First-principles data

- CdI2-type hafnium diselenide: CHGNet 0.3.0+D3(BJ) (machine-learned potential) volume 23.9 Å3/atom
- ReWS₂Se₂ in P3m1: PBE+D3(BJ) lattice parameter along the a axis 3.186 Å, lattice parameter c 12.50 Å, crystal density 8.947 g/cm³, average distance from each atom to its closest neighbor 2.443 Å, minimum distance from W to its nearest neighbors 2.407 Å, longest center-to-vertex distance in the W coordination polyhedron 2.530 Å